Within DFT (r2SCAN), In2HfCl6 (space group P-3m1) is found to have an electronic permittivity by r2SCAN of 4.07.